[ωB97M-V//r²SCAN+rVV10] β-Si3N4(0001) with 6.0 F and 6.0 NH per nm², reaction Si* + F* + C2H6(g) → Si(C2H5)* + HF(g) at a top Si atom (originally bonded to 3 N and 1 F), 1.50 nm² cell (remark: not checked against measurements): energy change on ligand uptake = 1.65 eV
[LDA] perovskite-structured BaTiO3, (111) film clamped to the lattice of SrRuO3, space group R3m, pseudocubic axes a ≤ b ≤ c (remark: the same calculation in r2SCAN+rVV10 missed its lab check; the cell is polar, so this may be a frozen ferroelectric's response; r2SCAN+rVV10 missed a lab check of how strain shifts anatase's soft mode): fraction of the a-axis ionic permittivity due to the soft mode = 0.69, ratio of the soft-mode dielectric strength to the ionic permittivity along b = 0.69, Δε_soft/ε_ion along c = 0.69
[HSE] hexagonal La2O3 (space group P-3m1), Ge(La)–Ge(La), charge +1, spin 1/2, about C1 symmetry, nucleus: La with 7 O at 2.34 to 2.76 Å, 3.44 Å from the atom with the most spin, mean of 2 alike (remark: this charge is never the stable one; the isotropic part lacks core polarization): isotropic part of the ¹³⁹La hyperfine tensor = 16.7 MHz, axial component T of the ¹³⁹La A-tensor (A∥ = a_iso + 2T) = 1.94 MHz
[r²SCAN+rVV10] F-covered (30.6 per nm²) rearranged C54-TiSi2(001), starting from the bare surface, simulation cell with a 1.57 nm² cross-section parallel to the surface (remark: a rebuilt layer, which a real surface needn't reach): number of broken back bonds per cell = 55
[PBEsol ΔSCF on r²SCAN+rVV10 geometries] surface-hydroxylated m-HfO2(-111) (2.3 OH_t and 2.3 OH_br per nm²), surface Hf atom (bonded to 6 O, and to O of the adsorbate; 1.9 Å below the adsorbate-free surface's top heavy atom) beside the adsorbed product of the step O-Ta(NMe2)4* + H2O → O-Ta(NMe2)3(OH)* + HNMe2 (earlier: Ta(NMe2)5 binds at O-H and loses NMe2 as HNMe2), surface coverage 0.76 nm⁻² (remark: its lab check passed, but had no case like this; the product may have lower forms; less sure for a transition metal in a compound): Hf 4f7/2 core-level shift with respect to the substrate line = -0.02 eV
[r²SCAN ΔSCF on HSE06 geometries] SiO2 on Si(001) under 1.5% biaxial tension, Si atom (bonded to 2 O at 1.63 to 1.66 Å and 2 Si at 2.37 to 2.43 Å; 3.8 Å from the defect's centre; 2.1 Å into the Si from the interface) at a Si vacancy (charge 0; 2.1 Å into the Si from the interface) in a stack (remark: atoms' shifts narrowly missed their lab check; one small model of the interface; atoms move off their sites; the frozen core made Si's shifts 12% too large in test molecules): ΔEB(Si 2p) relative to the same atom in the defect-free system = 0.93 eV
[DD-PBE0 on HSE06 geometries] wurtzite AlN (space group P63mc), Sc on Al's site next to a vacancy of N, charge -2, spin 1/2, about C1 symmetry, nucleus: Sc with 3 N at 2.13 to 2.18 Å, part of the defect and with the most spin (remark: transition-metal guests' couplings missed their lab check; the orbital term is left out, and may be large): isotropic ⁴⁵Sc hyperfine coupling constant A_iso = 29.8 MHz, b(⁴⁵Sc) (where A∥ = a + 2b) = 29.6 MHz
[BEEF-vdW on rev-vdW-DF2 geometries] adsorbate-free GaN(10-10), ordered monolayer of the amine C8H19N (R-NH2 → RNH2*, R = octyl) (remark: not checked against measurements; a small difference, which magnifies errors; at one density or more, protons moved, so the layer isn't quite the equation's product): ΔE per added molecule (2.43 → 3.04 molecules/nm², ΔE < 0 favorable) = -3.5 eV, ΔE per added molecule (3.04 → 4.06 molecules/nm², ΔE < 0 favorable) = -1.3 eV
[HSE06 on r²SCAN geometries] amorphous In-Ga-Zn oxide (In:Ga:Zn = 1:4:1), Ga atom (bonded to 5 O at 1.85 to 2.17 Å), defect-free, quenched sample 6 (remark: such values missed their lab check; a learned potential made the glass): nuclear quadrupole coupling constant C_Q of ⁷¹Ga = -31.9 MHz
[r²SCAN+rVV10 on rescaled r²SCAN geometries] RuO2 (space group P42/mnm), V_O–He complex, helium with 3 Ru and 1 O in its coordination shell (remark: not checked against measurements; run without spin, though r2SCAN would give the crystal moments; it has a very soft mode at the vacancy, so its vibrations are rough): energy released when the vacancy captures an interstitial He atom (positive if exothermic, with r²SCAN zero-point correction) = 1.47 eV
[ωB97X-D3(BJ)] reaction of Pt(CH3)I(CO)2 with HI to form PtI2(CO)2 and CH4 in the gas phase: ΔS‡ (298 K, 1 bar, singlet path, vs. separated reactants) = -141.0 J/(mol K), ZPE contribution to ΔH‡ relative to the separated reactants on the singlet surface = -0.3 kJ/mol
[r²SCAN on HSE06 geometries] 4H-SiC, Si(C)–Ti(Si), 4H polytype, charge +1, spin 1/2, on the quasi-cubic site of C and the quasi-cubic site of Si, about C3v symmetry, nucleus: Si with 4 C at 1.88 to 2.00 Å, 6.66 Å from the atom with the most spin: Voronoi atomic spin population ρ = 0.013 electrons